DFT results

Li2TaNbO6 in #146
functional: LAK
theoretical max. energy gap near EF: 4.120 eV
theoretical electronic gap between occupied and empty levels: 4.120 eV

Ni5Pd3Si2Ge6 in #6
functional: PET-OMat-S (machine-learned potential)
isotropic shear modulus μ (Hill approximation): 46.37 GPa
polycrystalline Young's modulus (Hill): 124.6 GPa
Γ-point frequency of the computational cell's topmost phonon branch: 319.4 cm^-1
mixing energy relative to Pd4SiGe3 and Ni4SiGe3 in the P21/m structure: 26.16 meV per atom
ν_VRH: 0.343
aggregate compressional wave velocity VP: 4.944 km s⁻¹

WTeMo2O12 in Imm2
functional: DFT-LDA
remark: doubtful
hole effective mass mh* harmonically averaged over directions: 1.596 mₑ

In2SeS in #160, two-dimensional (2D) nanosheet, number of layers: 1
functional: rVV10
energy of cleavage: 0.3 J/m^2

4H-SiC, neutral O_{i} center, biaxially strained by -0.75% in the (0001) plane, supercell of 32 atoms, carbon-rich
functional: MACE-MPA-0+D3(BJ) (machine-learned potential)
energy of formation: 2.1 eV

Ta2MoReS8 in #8, two-dimensional (2D) nanosheet, number of layers: 1
functional: PBE+D3(BJ)
energy of cleavage: 0.6 J/m^2

cubic Mg3P2, neutral Mg_{i} center, calculated in a cell of 40 atoms
functional: r²SCAN
theoretical max. energy gap near EF: 1.861 eV
theoretical electronic gap between occupied and empty levels: 0.000 eV
experimental value: undoped Mg3P2 (Ia-3): band gap = 1.6 eV (approximate value)

TaSi2 in #151, Sb_{Si} center, sublattice concentration 1/18
functional: GGA-PBE
remark: doubtful: it includes the strain energy of another functional's geometry
substitution energy: 2.1 eV

SnPS3 in #7, neutral S_{P} center (site 2 of 2), calculated in a cell of 40 atoms
functional: HSE03
theoretical max. energy gap near EF: 1.194 eV
theoretical electronic gap between occupied and empty levels: 1.007 eV
net magnetic moment of the simulation cell (spin only): 1 μ_B
maximum local spin moment: 0.360 μ_B

HfSSe, neutral Vac_{Se} center in a sheet, calculated in a cell of 36 atoms
functional: HSE
remark: doubtful: the step to a band edge, which was taken from another method's bands, may not hold here
theoretical electronic gap between occupied and empty levels: 0.154 eV

CuNi2O4 in #227
functional: GGA-PBEsol
cell parameter a: 8.081 Å

TlGaSSe in #156
functional: DFT-LDA
mean atomic volume: 25 Å^3/atom

YSc2N3 in #47
functional: GGA-PBE
remark: doubtful: the gap is so narrow that the bands may be crossed or inverted
theoretical band gap: 0.0 eV

LiLaSb2 in #129, (100) facet, 6.5 Å slab
functional: SevenNet-0 (machine-learned potential)
specific surface energy: 0.8 J/m^2

In2ScGaZn2O8 in #6
functional: GGA-PBEsol
mixing energy relative to InGaZnO4 and InScZnO4 in the R3m structure: -0.840 meV per atom

zincblende HgSe, (110) facet, 11.1 Å slab
functional: GGA-PBE
mean NN distance: 2.659 Å
slab thickness between the outermost nuclei: 9.216 Å
shortest interatomic distance: 2.638 Å